Calculated properties

When wurtzite Al₀.₇₅Sc₀.₂₅N with substitutional Si (8.33% of cations) and substitutional C (8.33% of anions) (stress-free, one quasi-random Al32Sc12Si4C4N44 cell) is calculated with r2SCAN+rVV10, the mean Born effective charge of N (perpendicular to c) is -2.76 e, the mean Born effective charge of N (along c) is -2.92 e, the mean Born effective charge of C (perpendicular to c) is -2.61 e and the mean Born effective charge of C (along c) is -2.95 e.